{"formula": "V2FeB2", "sg": "P4/mbm", "case": "(201) surface", "xc": "DFT (r2SCAN)", "remark": "on (201), O next to V, H to B and V", "Ea(H2O* dissociation, r2SCAN) [eV]": 0.60, "H2O dissociation TS energy (r2SCAN) [eV]": -0.285}
{"formula": "mercury zinc tin sulfide (Hg7Zn8SnS16)", "sg": "P1", "xc": "r2SCANh", "net magnetization [μB per atom]": 0.00}
{"formula": "pyrochlore Lu2V2O7", "xc": "hybrid DFT (HSE06)", "calculated E_gap [eV]": 2.06}
{"formula": "Sm-Pd-Al compound SmPd2Al3", "sg": "P6/mmm", "xc": "DFT (r2SCAN)", "calculated density [g/cm^3]": 6.91, "E_compound − E_competing phases [meV per atom]": -50, "DOS(EF) [per eV per atom]": 0.40}
{"formula": "zinc-blende GeSi", "case": "point defect Ta_Si", "xc": "the study of a defect in HSE06 (with r2SCAN's lattice and size correction)", "HSE06 acceptor ionisation energy of the defect, measured from the top of the valence band [eV]": 0.80, "HSE06 trap depth of the deepest defect level, relative to the nearest band edge [eV]": 0.46, "ionisation energy of the Ta donor (E_CBM − ED) from HSE06 [eV]": 0.64}
{"formula": "CuIrO4", "sg": "Cmmm", "xc": "DFT (r2SCAN)", "V/N [Å^3/atom]": 10.2}
{"formula": "Y-Rh-Ga compound Y2Rh2Ga", "sg": "Immm", "xc": "DFT (r2SCAN)", "formation energy per atom [eV atom⁻¹]": -0.92}
{"formula": "neodymium osmium oxide (Nd6OsO12)", "sg": "R-3", "xc": "HSE06, on the structure from r2SCAN, of the electrons alone, at long wavelengths", "optical birefringence": 0.066, "refractive index": 2.107}
{"formula": "V20PtSi4C7", "sg": "Cmm2", "case": "(221) surface", "xc": "DFT (r2SCAN)", "specific surface energy [J/m2]": 2.61}
{"formula": "sodium tantalum oxide (NaTaO3)", "sg": "R3c", "xc": "r2SCAN, harmonic", "lowest optical phonon frequency ω_opt(Γ) in r2SCAN (< 0 if imaginary) [cm-1]": 77, "max. phonon frequency at q = 0 (r2SCAN, without NAC) [cm-1]": 953, "ω_min at cell-doubling q-points (r2SCAN, negative if imaginary) [cm-1]": 67, "frequency of the most unstable phonon mode from r2SCAN (negative, or 0 if all modes are stable) [cm-1]": 0, "highest r2SCAN phonon frequency [cm-1]": 953, "r2SCAN phonon frequency averaged over all modes [cm-1]": 327}
{"formula": "Th2Zn2Te", "sg": "R-3m", "xc": "DFT (r2SCAN)", "formation energy per atom [eV atom⁻¹]": -0.75}
{"formula": "scandium vanadium oxide (ScV2O4)", "sg": "I41/amd", "xc": "hybrid DFT (HSE06)", "calculated E_gap [eV]": 0.00}
{"formula": "ZrCoAs", "sg": "Pnma", "case": "(101) surface", "xc": "DFT (r2SCAN)", "specific surface energy [J/m2]": 1.68}
{"formula": "cerium rhodium silicide (CeRhSi3)", "sg": "I4mm", "case": "(101) surface", "xc": "DFT (r2SCAN)", "specific surface energy [J/m2]": 1.45}
{"formula": "Y2GaS", "sg": "I41/amd", "xc": "r2SCAN+rVV10", "shear modulus μ [GPa]": 33, "modulus of elasticity in tension [GPa]": 87}
{"formula": "Ca-Pt compound Ca6Pt5", "sg": "C2/m", "case": "(100) surface", "xc": "DFT (r2SCAN)", "specific surface energy [J/m2]": 0.63}